Simulation summary

Compound  Case  Method  Remark  Result
fluorinated α-Al$_{2}$O$_{3}$(0001), θ(F) = 10.2 nm⁻²  reaction Al(TMEDA)* + 3 F* → Al vacancy + AlF3(TMEDA)(g) (TMEDA = tetramethylethylenediamine) at a top Al atom (originally bonded to 3 F and 3 O), in a rebuilt form of the surface, 1.37 nm² cell  HSE06-D3(BJ)//r2SCAN+rVV10  not checked against measurements; the starting site has a lower form; the surface has many rebuilt forms, and lower ones may exist  energy to desorb the etch product 4.82 eV
O interstitial in amorphous In-Ga-Zn-O (In:Ga:Zn = 10:1:1)  mean over sites  r2SCAN  a learned potential made the glass; not checked against measurements, and a related check on crystals missed; the RPA puts such levels lower in energy  (0/2-) defect level below the bottom of the conduction band 0.48 eV